| compound | space group | system | functional | remark | result |
|---|---|---|---|---|---|
| ZnSnO3 | #5 | - | PBEsol+D3 | doubtful | hole mass (harmonic mean over directions) 1.497 m_e |
| Ti2NbZn | #139 | (100)-oriented surface, film thickness 3.9 Å | r²SCAN | - | density of states within about 0.2 eV of the Fermi level 1.187 states/eV per atom |
| Y2Pd2In | - | (100) film, about 8 Å thick, with Pt for the outermost Pd | HSE | - | theoretical band gap 0.0 eV |
| Pd2Ag2Al | #139 | (110)-oriented surface, film thickness 8.2 Å | MS0 | doubtful: it includes the strain energy of another functional's geometry | surface energy 1.3 J/m2 |
| HgAsP | P3m1 | (11-20) surface, 5.2 Å film | r²SCAN | doubtful: it includes the strain energy of another functional's geometry | surface energy 0.4 J/m2 |
| TaCrAlC | #187 | (11-20)-oriented surface, film thickness 6.0 Å | GGA-PBEsol | - | net moment 0.3 μB/atom |
| TiCo2Al2 | #139 | Hf replacing Ti, 1 of 5 replaced | r²SCAN | - | density of states within about 0.4 eV of the Fermi level 0.796 states/eV per atom; spin polarisation near the Fermi level -39.13 %; net spin moment of the cell 16.14 μB; largest spin moment on one atom 1.633 μB |
| TiNi2Cu | Pmmn | (001) surface, 4.4 Å film | PBEsol+DMFT | - | largest lasting moment of a d shell in the paramagnet 0.170 μB; largest instantaneous moment of a d shell 1.648 μB; mass enhancement of the quasiparticles 1.221 |